compound & symmetry & case & theory & remark & result \\
\hline
Mo(110)-(2×1) with 0.5 ML of O in threefold hollow sites & - & F atom (bonded to C; one of 6 alike) of intact adsorbed hexafluoroacetylacetone (enol), surface concentration Γ = 0.89 nm⁻² & r2SCAN on r2SCAN+rVV10 geometries & at best metastable, as a reacted form is lower & Bader charge of F (ground state) -0.67 e; Bader charge of F (with the core hole, counting its charge) 0.04 e; adsorbate's gain of Bader electrons with the core hole (which overstates the charge transfer) 0.37; range of the initial-state F 1s shifts over the like atoms (highest less lowest) 0.39 eV \\
low-density a-InGaZnO4 (4.75 g/cm³) with interstitial O & - & Fermi level at the conduction band edge, relative to ½O2 & DFT-r2SCAN & a learned potential made the glass; not checked against measurements, and a related check on crystals missed & standard deviation over sites of the formation energy (charge 0) 0.19 eV; standard deviation over sites of the formation energy (charge -2) 0.27 eV \\
Si2N2O with an amorphous structure & - & reaction Si-O + HBr → Si-Br + H-O of one molecule with one Si-O bond, for one representative 1.63 Å Si–O bond, attacked Si coordinated by 2 O and 2 N, leaving O by 2 Si, Si–O–Si angle 135° & r2SCAN+rVV10 & not checked against measurements; a learned potential made the glass & energy of the molecule beside the bond before it reacts (relative to the free gas and the empty glass) 3.30 eV \\
monoclinic HfO2 & P21/c & Si on Hf's site next to a vacancy of Hf, charge -4, C1 symmetry, local vibrational mode: the 3rd highest of 3, mainly a stretch of O-Si & DFT-r2SCAN & its lab check passed, but had no case like this; may lie within the host's longitudinal optical band & harmonic wavenumber 862 cm-1; harmonic wavenumber (³⁰Si in place of ²⁸Si at the defect's Si) 856 cm-1; harmonic wavenumber (¹⁸O in place of ¹⁶O at an O 1.66 Å from the defect's Si) 834 cm-1 \\
In-Ga-Zn oxide (amorphous, 1:1:4 metal atomic ratio) & - & O atom (neighbours Zn at 1.92 Å (which has 4 O), Zn at 2.00 Å (4 O), Zn at 2.01 Å (4 O), Zn at 2.05 Å (4 O); 2.42 Å from the defect) at an O vacancy (charge +2; the missing O was bonded to 1 Ga and 3 Zn; nearest metals Zn at 2.2 Å, Zn at 2.4 Å, Ga at 2.4 Å, Zn at 2.6 Å and Ga at 3.1 Å) & HSE06 ΔSCF on r2SCAN geometries & not checked against measurements; a learned potential made the glass; without the cell's charged background, about 0.2 eV higher per unit of positive charge & core-level O 1s binding-energy shift (relative to its element's mean in the defect-free film) 0.53 eV \\
Co adatom on free-standing 1L 1H-MoTe2 with one top-face Te atom exchanged for O & - & - & r2SCAN+rVV10 & this method missed its lab check & binding energy (at its deepest site, against the free atom, positive if bound) 2.89 eV; energy relative to the free atom (at the transition state for passing through) -1.79 eV; energy relative to bulk Co (at its deepest site) 2.01 eV; energy relative to bulk Co (at the transition state for passing through) 3.10 eV; energy relative to an adatom on the pristine sheet (at its deepest site) -0.86 eV; energy relative to an adatom on the pristine sheet (at the transition state for passing through) 0.23 eV \\
the gas-phase reaction ZrBr(NMe2)3 → ZrBr(NMe2)2 + NMe2 & - & - & a collision-limit estimate on ωB97M-V//PBE0-D3(BJ) & not checked against measurements & log10 of an upper bound on the high-pressure rate constant in s⁻¹ (200 °C) -21.5; log10 of an upper bound on the high-pressure rate constant in s⁻¹ (300 °C) -14.2; log10 of an upper bound on the high-pressure rate constant in s⁻¹ (400 °C) -9.1 \\
amorphous SiO2 with 4.1×10¹⁴ OH/cm² & - & reaction O-H* + AlMe2(OiPr) → O-AlMe2* + iPrOH (AlMe2(OiPr) = isopropoxodimethylaluminium) at a full inhibitor layer of (dimethylamino)trimethylsilane (bound by SiMe3(NMe2) + H* → SiC3H9* + C2H7N; 2.8 per nm²), less one molecule per cell,, cell footprint 1.45 nm², gas pressure set to 10 Pa & transition-state theory on ωB97M-V//r2SCAN+rVV10 & not checked against measurements; from a constrained structure, not a true saddle; one patch of a glass that a learned potential made; the slab has a lower form; the true top may be higher; with estimated vibrations & log10 of the net rate per site in s⁻¹, ignoring competing reactions (150 °C) 4.4; log10 of the net rate per site in s⁻¹, ignoring competing reactions (250 °C) 4.2; log10 of the net rate per site in s⁻¹, ignoring competing reactions (350 °C) 3.7 \\
In-Ga-Zn oxide (amorphous, 3:1:2 metal atomic ratio) & - & O atom (bonded to 2 In and 1 Ga; 2.73 Å from the defect) at interstitial H (charge -1; as H on metal; nearest metals Zn at 1.7 Å, Ga at 1.8 Å, In at 2.6 Å, Ga at 3.2 Å and Zn at 3.2 Å) & HSE06 on r2SCAN geometries & such values missed their lab check; a learned potential made the glass; usually not the lowest form at this charge & quadrupole coupling C_Q of ¹⁷O 3.50 MHz \\
reaction Ti(CH3)2(Cp)* → Ti(CH3)(Cp)* + CH3* on Al-terminated Al3Ti(110) & - & - & harmonic transition-state theory on optB88-vdW//rev-vdW-DF2 & the same calculation in rev-vdW-DF2 missed its lab check on barriers & log10 of the forward rate constant in s⁻¹ (200 °C) 12.1; log10 of the forward rate constant in s⁻¹ (300 °C) 12.2; log10 of the forward rate constant in s⁻¹ (400 °C) 12.3; log10 of the backward rate constant in s⁻¹ (300 °C, per site at unit coverages) 9.9 \\
fluorinated (110) face of rutile-phase SnO2 carrying 4.7 terminal and 4.7 bridging fluorine atoms per square nanometer, after exchange of 3.1 oxygen atoms per square nanometer for 2 F apiece & - & cell area 1.29 nm² & r2SCAN+rVV10 & a rebuilt layer, which a real surface needn't reach; sensitive to the slab's thickness & mean Bader charge (added F bonded to 2 Sn, with at least one of those over 0.6 Å above it) -0.76 e; mean F-Sn bond length (added F bonded to 2 Sn, with at least one of those over 0.6 Å above it) 2.072 Å \\
amorphous In-Ga-Zn oxide (In:Ga:Zn = 1:3:2) & - & O atom (bonded to 2 Ga and 1 Zn; 2.93 Å from the defect) at interstitial H (charge -1; as H on metal; nearest metals Ga at 1.5 Å, Zn at 2.6 Å, Ga at 3.0 Å, Ga at 3.0 Å and Ga at 3.1 Å) & HSE06 on r2SCAN geometries & such values missed their lab check; a learned potential made the glass; usually not the lowest form at this charge & quadrupole coupling C_Q of ¹⁷O 5.09 MHz \\
the gas-phase oxidative addition Co(CO)3 + NH3 → CoH(NH2)(CO)3 & - & - & transition-state theory with Eckart tunneling on PW6B95-D3(BJ)//ωB97X-D3(BJ) & the same calculation in ωB97M-V missed its lab check on rates; may be far slower at low pressure & log10 of the rate constant in cm³ molecule⁻¹ s⁻¹ (100 °C, high-pressure limit) -26.9; log10 of the rate constant in cm³ molecule⁻¹ s⁻¹ (200 °C, high-pressure limit) -23.9; log10 of the rate constant in cm³ molecule⁻¹ s⁻¹ (300 °C, high-pressure limit) -21.9; log10 of the rate constant in cm³ molecule⁻¹ s⁻¹ (400 °C, high-pressure limit) -20.5 \\
Br⁻ production by DEA to gas-phase MoBr4 with MoBr3 as the neutral fragment & - & - & ωB97M-V//ωB97X-D3(BJ) & not checked against measurements & thermochemical threshold energy at 0 K -0.58 eV \\
In-Ga-Zn oxide (amorphous, 4:1:1 metal atomic ratio) & - & In atom (neighbours O at 2.05, 2.09, 2.14 and 2.20 Å; H at 1.85 Å; nearest metal In at 3.08 Å; 1.85 Å from the defect) at interstitial H (charge -1; as H on metal; nearest metals In at 1.9 Å, In at 2.1 Å, In at 2.9 Å, In at 3.0 Å and Zn at 3.4 Å) & HSE06 ΔSCF on r2SCAN geometries & not checked against measurements; a learned potential made the glass; usually not the lowest form at this charge; without the cell's charged background, about 0.2 eV higher per unit of positive charge & core-level In 3d binding-energy shift (relative to its element's mean in the defect-free film) -0.07 eV \\
elementary step cyclo[CCCH2CH2CHCHCHCH2]* → cyclo[CCCH2CHCHCHCHCH2]* + H* on the Al/Ir-terminated IrAl(110) surface & - & - & r2SCAN+rVV10//rev-vdW-DF2 & not checked against measurements & reaction energy (each species adsorbed separately) -0.68 eV \\